Simulation summary

SevenNet-l3i5 (machine-learned potential) run on AsIn2P (space group Cm), As_{P}^{×} (site 1 of 2), pure-element reservoirs, 32-atom supercell finished: defect formation energy = 0.00 eV
OFR2 run on intermetallic Ti3TaNb, (110) slab, approximately 10 Å thick, indexed in the unit cell of the ordered structure finished: D(E) averaged from about 0.2 eV below to about 0.2 eV above E_F = 1.600 states/eV per atom
DFT (PBEsol) run on tantalum tungsten carbide TaWC2, (11-20) slab, around 7 angstroms thick, outermost tantalum swapped out for niobium finished: D(E) averaged from about 0.2 eV below to about 0.2 eV above E_F = 0.583 states/eV per atom
DFT (PBEsol) run on Ca4GeS5 (space group I4) finished: onset energy of strong light absorption (abs. coeff. 10/μm) = 2.227 eV, R at 589 nm = 29.25 %, refractive index at a wavelength of 589 nm = 3.355, extinction coefficient at 589 nm = 0.052, refractive index at a wavelength of 193 nm = 1.867, extinction coefficient at 193 nm = 1.616
DFT (r2SCAN) run on Sc3TiN4 (space group Cmmm), neutral Ti vacancy, 32-atom cell, from the pure elements finished: defect formation energy = 5.68 eV
DFT (r2SCAN) run on lithium oxide LiO2 (space group Pbca) finished: unit-cell parameter a = 5.117 Å, length of lattice vector b = 5.946 Å, c-axis length = 7.373 Å, volumetric mass density = 2.306 g/cm³, mean NN distance = 1.551 Å, minimum nearest-neighbour distance = 1.338 Å
DFT (PBEsol) run on hafnium iron germanide HfFe4Ge2 (space group P4_2/mnm), (100) facet, 10.4-Å-thick slab finished: E_surf = 2.36 J m⁻²
DFT (r2SCAN) run on CdO (space group P63/m), (10-10) surface, 19.7 Å film finished: mean NN distance = 2.121 Å, film thickness measured between the outermost atomic centers = 17.55 Å, minimum nearest-neighbour distance = 2.068 Å
DFT-LDA run on (110)-oriented ClNaO2 surface (space group C2/c), 12.9-Å-thick slab finished: electron affinity χ = 2.49 eV
DFT (PBEsol) run on zirconium tantalum niobium nitride ZrTa2NbN4 (space group P4mm), Hf_{Zr}, 1 out of 4 finished: D(E) averaged from about 0.4 eV below to about 0.4 eV above E_F = 0.377 states/eV per atom
DFT (PBEsol) run on tantalum tungsten oxide Ta2W2O11 (space group R-3m) (remark: doubtful: it includes the strain energy of another functional's geometry) finished: formation energy from the elements = -2.55 eV atom⁻¹
HISS run on magnesium iodide MgI2 (space group R-3m), ultrathin sheet, 1-layer slab finished: CBM effective mass = 0.37 m0
PBEsol+DMFT run on intermetallic MoMnCo6 (space group Amm2) finished: largest long-lived d-shell local moment in the paramagnetic state = 2.314 μB, largest instantaneous d-shell moment m_inst = 2.949 μB, mass enhancement m*/m = 2.422
hybrid DFT (HSE06) run on aluminum niobium oxide AlNbO4 (space group I4_1md), (100) facet, 9.7-Å-thick slab finished: E_surf = 0.95 J m⁻²
WC run on platinum germanide PtGe2 (space group Pnnm), (110) facet, 4.2-Å-thick slab (remark: doubtful: it includes the strain energy of another functional's geometry) finished: E_surf = 1.08 J m⁻²
r2SCAN-L run on zirconium titanium tungsten silicide ZrTiW2Si8 (space group C222), V_{Si}^{×} (next to 5 Si, 2 Ti, 2 W and 1 Zr), 24 atoms per supercell finished: D(E) averaged from about 0.4 eV below to about 0.4 eV above E_F = 0.326 states/eV per atom
vdW-DF3-opt2 run on AlB2-type B2Hf (space group P6/mmm), Cr_{Hf}, 12.5% Cr substitution finished: D(E) averaged from about 0.4 eV below to about 0.4 eV above E_F = 0.217 states/eV per atom
hybrid DFT (HSE06) run on intermetallic Nb6PtAg (space group Pm-3), Cu_{Pt}, 1 out of 4 (remark: doubtful: it includes the strain energy of another functional's geometry) finished: substitution energy = 2.53 eV
hybrid DFT (HSE06) run on (100)-oriented NSiZr3 surface (space group Cmcm), 3.4-Å-thick slab finished: calculated E_g = 0.00 eV
GAM run on AlB2-type B2V, S_{B}, 1 out of 16 finished: substitution energy = 6.88 eV
AM05 run on Cd5S3Se3Zn (space group Pm), Cd_{i}^{×}, pure-element reservoirs, 24-atom supercell (remark: doubtful: it includes the strain energy of another functional's geometry) finished: defect formation energy = 2.56 eV
rev-vdW-DF2 run on AcBrHI (space group R3m), Cl_{Br}, 1 out of 7 finished: unit-cell parameter a = 4.316 Å, c-axis length = 22.13 Å, ⟨d⟩ from the doped site to its 6 NNs = 3.047 Å, relative variation of the volume per atom = -0.633 %
DFT (r2SCAN) run on molybdenum selenide Mo3Se4 (space group R-3), B_{Se} (3-fold site), 1 out of 16 finished: substitution energy = 3.36 eV
optPBE-vdW run on manganese chromium selenide MnCr2Se4 (space group P-1), Se_{i}^{×}, 28 atoms per supercell (remark: doubtful) finished: total spin magnetic moment of the cell = 0.451 μB, largest atomic spin magnetic moment = 3.762 μB
hybrid DFT (HSE06) run on Pb7S4Se4Sn (space group P2/m), Se_{S}^{×} (site 2 of 3), pure-element reservoirs, 32-atom supercell (remark: doubtful: it includes the strain energy of another functional's geometry) finished: defect formation energy = -0.15 eV
DFT-LDA run on niobium nickel germanide NbNiGe (space group Pnma), (100) facet, 12.5-Å-thick slab finished: E_vac − E_F = 4.76 eV
mBEEF run on intermetallic NbNi3 (space group P6_3/mmc) finished: formation energy from the elements = -0.28 eV atom⁻¹ [measured: NbNi3 (δ): formation enthalpy = -130 kJ/mol]
DFT (PBEsol) run on YFeCrSi2 (space group I-4m2) finished: formation energy from the elements = -0.59 eV atom⁻¹
DFT (r2SCAN) run on magnesium silver titanium sulfide MgAg2TiS4 (space group I-4), (100) facet, 14.1-Å-thick slab finished: ionization potential (IP) = 6.18 eV
DFT (r2SCAN) run on tungsten germanide WGe2 (space group I4/mmm), Ag_{W}, 1 out of 9 finished: substitution energy = 2.20 eV
DFT (PBEsol) run on intermetallic ZrIr2Cu (space group P4/mmm), Au_{Ir}, 6.25% Au substitution finished: D(E) averaged from about 0.4 eV below to about 0.4 eV above E_F = 0.589 states/eV per atom
DFT (r2SCAN) run on TiRuPtAl (space group P4mm), (110) surface, 8.9 Å film finished: E_surf = 1.67 J m⁻²